r²SCAN run on MgIr2Ge [P4/mmm] finished: magnitude of the Ir quadrupole coupling constant = 279 MHz, highest zero-field quadrupole resonance frequency of the Ir nuclei = 151 MHz
r2SCAN+U run on tetragonal Hg-1201 [P4/mmm] finished: principal EFG component V_zz at the Hg site = -78.9 ×10²¹ V/m², electric field gradient asymmetry η at the mercury nucleus = 0.00, magnitude of the Hg quadrupole coupling constant = 739 MHz, highest zero-field quadrupole resonance frequency of the Hg nuclei = 369 MHz